First-principles data

Pd3BiTe (R3) by r²SCAN → ω_log 8.4 meV, London magnetic penetration depth of the defect-free crystal from r2SCAN 60 nm, r2SCAN superconducting coherence length in the clean limit 768 nm, electron–phonon coupling constant times mean square phonon energy in r2SCAN 68 meV²
TiCuGe (Pnma) by r2SCAN+rVV10 → incompressibility 153 GPa
CuAl2S4 (Fd-3m) by r2SCAN, from the optical spectrum → plasma frequency ωp of the free electrons 2.60 eV
NaRhS2 (R-3m) by r²SCAN → volume per atom 18 Å3/atom
alpha-GeTe (R3m) by r²SCAN → ρ 5.94 g cm⁻³, energy relative to the most stable decomposition products 36 meV/atom, cohesion energy 3.10 eV per atom [lab value: density 6.2 g/cm³, cohesive energy 589 kJ/mol, or 3.05 eV per atom (heats of formation)]
CaSnO3 (01-12) surface (R-3) by r²SCAN → γ_surf 1.1 J m⁻²
ScNbIr2Bi2 (P-4m2), temperature: 300, grain: 50 by Boltzmann equation in PET-MAD, on a structure that the potential relaxed and DFT didn't → Tr(κL)/3 at 300 K (BTE, ML interatomic potential) 6.42 W/m-K, lattice thermal conductivity (LTC) along the highest-LTC direction, MLFF-based BTE, 300 K 6.50 W/m-K, κL along the lowest-κ direction at 300 K (MLIP, BTE) 6.27 W/m-K, lattice thermal conductivity anisotropy ratio κ_max/κ_min at 300 K (BTE, machine-learned potential) 1.04, average lattice thermal conductivity without isotope scattering at 300 K from the Boltzmann transport equation with a machine-learned interatomic potential 6.43 W/m-K, mean ratio of phonon linewidth to phonon frequency at 300 K from the Boltzmann equation with MLIP force constants 0.76 %
MnFe2TiO6 (R-3) by r2SCAN+U → site magnetic moment (max.) 4.00 μ_B, saturation magnetisation μ_0M_s 0.00 T, E(lowest non-FM order) − E(FM) -180 meV per magnetic atom
Ba2MoO5 (100) surface (P212121) by r²SCAN → γ_surf 0.5 J m⁻²
Ni3ZnGaGe (P-6m2) by r²SCAN → theoretical Eg 0.0 eV
KAsP2O7 (P-1) by r²SCAN → incompressibility 32 GPa
BeGaBO4 (110) surface (I212121) by r²SCAN → ionization energy 6.4 eV
ordered MnTe0.5S0.5 (Pmn21) by r2SCAN+rVV10, with HSE06's ε∞ → highest longitudinal piezoelectric g constant 114.2 mV m/N, highest piezoelectric coupling k² for thickness-longitudinal vibration 2.8 %, maximum thickness-shear electromechanical coupling coefficient k² 1.9 %, max. harvester FoM e31,f²/ε 0.5 GPa
Ag2Ge2Sb2Se5S (Pc) by r²SCAN → volume per atom 25 Å3/atom
Bi12SnO20 (I23) by AMSET (on r2SCAN's bands) → μe in the photodiode 15.2 cm² V⁻¹ s⁻¹, mobility μp of holes in the photodiode material 8.5 cm² V⁻¹ s⁻¹
(NO)(BF4) (Pnma) by r2SCAN+rVV10 → incompressibility 23 GPa
Mg4FeO5 (P21/m) by r2SCAN+U → ΔHf -2.7 eV per atom
spinel ZnIn2O4 (Fd-3m) by r²SCAN → total magnetic moment per atom 0.0 Bohr magnetons per atom
Y5N3F4 (I4/mmm) by r2SCAN+D4 → total magnetic moment per atom 0.0 Bohr magnetons per atom
CaIn2O4 (Fd-3m), gap: HSE06, wavelength: 589, thickness: 500 by r2SCAN with independent particles and HSE06's gap, at 589 nm → index of refraction at λ = 589 nm (if hν is below the direct bandgap) 1.92, Δn at 589 nm (for hν < direct Eg) 0.000
Cd4In2SiAs6 (P212121), without spin polarization by r2SCAN+rVV10 → ΔHf -0.1 eV per atom
InGaS2 (R3m) by r2SCAN+rVV10 → ΔHf -0.7 eV per atom
AlTa3N4 (Pm-3m) by r²SCAN → ΔHf -0.9 eV per atom
CuBS (R3m) by r2SCAN+D4 → ΔHf 0.1 eV per atom